First-principles data

formula & system & method & remark & effective U for charge state -1 [eV] \\
\hline
C at an interstitial site near the interface between (001)-oriented silicon and its SiO2 overlayer in model 2 & 1.3 Å deep in the Si from interface 1, bonds to 3 Si at charge +1 vs. 3 Si at charge -2 & HISS & one site in one model; its rebonding leaves an atom further out short of a bond; the same calculation in HSE06 missed its lab check & 0.00 \\